formula, theory, remark, result
single gallium atom on the (110) face of molybdenum, transition-state theory on PBEsol with r2SCAN+rVV10's prefactor, the same calculation in r2SCAN+rVV10 missed its lab check on barriers, rate per path of hopping in the easiest direction (25 °C) 150000 s⁻¹; rate per path of hopping in the easiest direction (100 °C) 4.2e+06 s⁻¹; rate per path of hopping in the easiest direction (250 °C) 1.9e+08 s⁻¹; rate per path of hopping in the easiest direction (400 °C) 1.6e+09 s⁻¹
"a single Ge adatom on Si(111), with one F on each top Si atom", transition-state theory on rev-vdW-DF2 with r2SCAN+rVV10's prefactor, "the same calculation in r2SCAN+rVV10 missed its lab check on barriers; the adatom is metastable, as it's lower once it enters or rearranges the surface; an idealized termination; only a scale, as the barrier is under 3 kT", rate per path of hopping in the easiest direction (400 °C) 1e+11 s⁻¹
single Y adatom supported on a WS2 monolayer sheet, transition-state theory on r2SCAN+rVV10, "this method missed its lab check on barriers; the prefactor is assumed, and may be tenfold off", rate per path of hopping in the easiest direction (25 °C) 11000 s⁻¹; rate per path of hopping in the easiest direction (100 °C) 780000 s⁻¹; rate per path of hopping in the easiest direction (250 °C) 1.1e+08 s⁻¹; rate per path of hopping in the easiest direction (400 °C) 1.9e+09 s⁻¹
single magnesium atom on the (211) face of tungsten, transition-state theory on r2SCAN+rVV10 with PBEsol's prefactor, this method missed its lab check on barriers; the program warned about an electronic state; the slab's magnetism may be an artefact, rate per path of hopping in the easiest direction (25 °C) 2.4e+08 s⁻¹; rate per path of hopping in the easiest direction (100 °C) 1.6e+09 s⁻¹; rate per path of hopping in the easiest direction (250 °C) 1.4e+10 s⁻¹; rate per path of hopping in the easiest direction (400 °C) 4.7e+10 s⁻¹
one Al adatom on Al(111) with substitutional Cr at x = 0.25 in the first atomic layer, transition-state theory on RPBE with PBEsol's prefactor, "not checked against measurements; the added element's arrangement is assumed; only a scale, as the barrier is under 3 kT", rate per path of hopping in the easiest direction (250 °C) 4.7e+10 s⁻¹; rate per path of hopping in the easiest direction (400 °C) 9.1e+10 s⁻¹
single titanium atom on the (110) face of iridium, transition-state theory on PBEsol, the same calculation in r2SCAN+rVV10 missed its lab check on barriers, rate per path of hopping in the easiest direction (25 °C) 330000 s⁻¹; rate per path of hopping in the easiest direction (100 °C) 7.8e+06 s⁻¹; rate per path of hopping in the easiest direction (250 °C) 2.8e+08 s⁻¹; rate per path of hopping in the easiest direction (400 °C) 2.1e+09 s⁻¹
single Co adatom on Ru(0001) with Pt in a quarter of its top layer, transition-state theory on RPBE with r2SCAN+rVV10's prefactor, not checked against measurements; the added element's arrangement is assumed, rate per path of hopping in the easiest direction (25 °C) 16000 s⁻¹; rate per path of hopping in the easiest direction (100 °C) 710000 s⁻¹; rate per path of hopping in the easiest direction (250 °C) 5.4e+07 s⁻¹; rate per path of hopping in the easiest direction (400 °C) 5.9e+08 s⁻¹